Calculated properties

When Pb3ZnO4(111) surface (I-43m) is calculated with r²SCAN (remark: perhaps lowered by a distortion), the surface energy is 0.3 J/m².
When Pt2Hf3O10(001) surface (C2/m) is calculated with r²SCAN, the surface energy is 1.3 J/m².
When TaMo3(112) surface (Imma) is calculated with r²SCAN, the surface energy is 3.2 J/m².
When TiNb2(01-11) surface (P-3m1) is calculated with r2SCAN+rVV10, the surface energy is 2.4 J/m².